wurtzite AlN with Sc replacing Al at the 180° domain wall on (10-10), zigzag-type IDB*, defect charge state 0, defect coverage of one per 185 Å² of wall, planar wall displacement by PBEsol on r2SCAN+rVV10 geometries (remark: not checked against measurements) => barrier for the wall to step through the defect (easier direction) 5.460 eV, barrier for the wall to step through the defect (harder direction) 5.585 eV, highest overall climb for the wall to pass the defect (easier direction) 5.689 eV, highest overall climb for the wall to pass the defect (harder direction) 5.689 eV, barrier for the same area of wall without the defect 5.594 eV
V_O point defect at the 180° DW on (010) in o-Hf0.5Zr0.5O2 (Pca2_1), with the tetragonal pattern reversed and the polar layers in register, which is locally Pbca, cations ordered in planes that alternate along c, at +1% biaxial strain across the polar axis, charge 0, defect at (0.25, 0.75, 0.25) of the non-polar parent's cell, 3-fold O site, one defect per 53 Å² of wall, wall moving with oxygen crossing the cation plane by LDA on r2SCAN+rVV10 geometries (remark: not checked against measurements) => barrier for the wall to step through the defect (easier direction) 0.711 eV, barrier for the wall to step through the defect (harder direction) 0.772 eV, highest overall climb for the wall to pass the defect (easier direction) 0.813 eV, highest overall climb for the wall to pass the defect (harder direction) 0.831 eV, barrier for the same area of wall without the defect 0.783 eV